Simulation summary

[HSE06+D3(BJ)//r2SCAN+rVV10] cluster of 2 Fe atoms on the bare GaN(10-10) surface, lowest-energy structure found, unreacted with the surface (remark: the same calculation in r2SCAN+rVV10 missed its lab check; the intact adatom is only metastable): binding energy per atom against isolated adatoms (positive if bound) = -0.15 eV, energy to detach one atom as an isolated adatom = -0.29 eV
[DFT (PBEsol)] Ir3 cluster adsorbed on Si(111) with 1 ML H (H to top Si atom ratio of 1:1), lowest-energy isomer located, incl. any surface reaction (remark: the same calculation in r2SCAN+rVV10 missed its lab check; it reacts with the surface, and a lower structure may well be missing): binding energy per atom against isolated adatoms (positive if bound) = 0.97 eV
[r2SCAN+rVV10] cluster of 3 Nb atoms on α-cristobalite SiO2(101) terminated by 2.4 OSi(CH3)3 and 2.4 OH groups per square nanometer, lowest-energy structure found, unreacted with the surface (remark: this method missed its lab check; an atom lies within the surface; may include a change of the surface itself; rests on an intact structure that is metastable against reacting with the surface): binding energy per atom against isolated adatoms (positive if bound) = 2.07 eV, energy to detach one atom as an isolated adatom = 3.22 eV
[DFT (PBEsol)] In_n (n = 3) on bare rutile-phase TiO2(110), lowest-energy structure found, unreacted with the surface (remark: the same calculation in r2SCAN+rVV10 missed its lab check; the program warned about an electronic state; depends on the slab's thickness): binding energy per atom against isolated adatoms (positive if bound) = -0.28 eV, energy to detach one atom as an isolated adatom = -0.45 eV, binding energy per atom against free atoms (positive if bound) = 2.40 eV
[DFT (PBEsol)] a 3-atom Re cluster on Mo(110), with half a layer of O in threefold hollows (2×1), lowest form found, including any reaction with the surface (remark: the same calculation in r2SCAN+rVV10 missed its lab check; it reacts with the surface, and a lower structure may well be missing): binding energy per atom against isolated adatoms (positive if bound) = 1.36 eV, energy per atom relative to the bulk metal = 1.73 eV, binding energy per atom against free atoms (positive if bound) = 7.06 eV
[HSE06+D3(BJ)//r2SCAN+rVV10] cluster of 4 W atoms on pristine, unpassivated wurtzite ZnO(10-10), lowest-energy structure found, unreacted with the surface (remark: the same calculation in r2SCAN+rVV10 missed its lab check; rests on an intact structure that is metastable against reacting with the surface; the program warned about an electronic state): binding energy per atom against isolated adatoms (positive if bound) = 2.18 eV